[r2SCAN meta-GGA] tetragonal NiIrPt (space group P4/nmm): mean ε2 over 800–2500 nm (interband only, no Drude term) = 86
[r2SCAN meta-GGA] HfZn2Ga2 (space group Cmcm): mean ε2 over 800–2500 nm (interband only, no Drude term) = 35
[r2SCAN meta-GGA] orthorhombic Y2Mg3Au9 (space group C222): mean ε2 over 800–2500 nm (interband only, no Drude term) = 38
[r2SCAN meta-GGA] CaCr2As2 (space group I4/mmm): mean ε2 over 800–2500 nm (interband only, no Drude term) = 16
[r2SCAN meta-GGA] orthorhombic Ta2MoSi6 (space group C222): mean ε2 over 800–2500 nm (interband only, no Drude term) = 18
[r2SCAN meta-GGA] hexagonal Zr3Ta2Ga3 (space group P6_3/mcm): mean ε2 over 800–2500 nm (interband only, no Drude term) = 28
[r2SCAN meta-GGA] monoclinic Hf3Au2Ga4 (space group C2/m): mean ε2 over 800–2500 nm (interband only, no Drude term) = 30
[r2SCAN meta-GGA] tetragonal Ti5MnIr4 (space group P4/mmm): mean ε2 over 800–2500 nm (interband only, no Drude term) = 41
[r2SCAN meta-GGA] tetragonal Ti2WCo (space group P4/mmm): mean ε2 over 800–2500 nm (interband only, no Drude term) = 45
[r2SCAN meta-GGA] orthorhombic LaIrSi2 (space group Cmcm): mean ε2 over 800–2500 nm (interband only, no Drude term) = 26
[r2SCAN meta-GGA] orthorhombic YPt2Al (space group Pnma): mean ε2 over 800–2500 nm (interband only, no Drude term) = 30
[r2SCAN meta-GGA] hexagonal Y3PtZn3Si2 (space group P-62m): mean ε2 over 800–2500 nm (interband only, no Drude term) = 25
[r2SCAN+rVV10] monoclinic Ta4Pd3Te16 (space group C2/m): mean ε2 over 800–2500 nm (interband only, no Drude term) = 27
[r2SCAN+rVV10] tetragonal CaSnSb2 (space group I4/mcm): mean ε2 over 800–2500 nm (interband only, no Drude term) = 11
[r2SCAN meta-GGA] orthorhombic ZrRu6Al5 (space group Immm): mean ε2 over 800–2500 nm (interband only, no Drude term) = 33
[r2SCAN+rVV10] monoclinic La4RuSe2S (space group P2/m): mean ε2 over 800–2500 nm (interband only, no Drude term) = 8.8
[r2SCAN+rVV10] hexagonal Am3Bi (space group P6_3/mmc): mean ε2 over 800–2500 nm (interband only, no Drude term) = 26
[r2SCAN meta-GGA] monoclinic Y2ZnSi2 (space group C2/m): mean ε2 over 800–2500 nm (interband only, no Drude term) = 23
[r2SCAN meta-GGA] orthorhombic Ag4Au8Ga (space group Pmm2): mean ε2 over 800–2500 nm (interband only, no Drude term) = 55
[r2SCAN meta-GGA] Hf3Pd12Al (space group P4/mmm): mean ε2 over 800–2500 nm (interband only, no Drude term) = 16
[r2SCAN+rVV10] tetragonal Sr2PdAu3Sb4 (space group P-4m2): mean ε2 over 800–2500 nm (interband only, no Drude term) = 28
[r2SCAN meta-GGA] rhombohedral Y5Co2B6 (space group R-3m): mean ε2 over 800–2500 nm (interband only, no Drude term) = 17
[r2SCAN meta-GGA] orthorhombic YGaAl (space group Pnma): mean ε2 over 800–2500 nm (interband only, no Drude term) = 31
[r2SCAN meta-GGA] tetragonal Pt6SnSb (space group P4/mmm): mean ε2 over 800–2500 nm (interband only, no Drude term) = 17